PBEsol+DMFT run on NbPt2 [I4/mmm, #139] finished: largest lasting moment of a d shell in the paramagnet = 0.115 μB, largest instantaneous moment of a d shell = 1.686 μB, mass enhancement of the quasiparticles = 1.075
PBEsol+DMFT run on Nb2S [P4/nmm, #129] finished: largest lasting moment of a d shell in the paramagnet = 0.120 μB, largest instantaneous moment of a d shell = 1.710 μB, mass enhancement of the quasiparticles = 1.109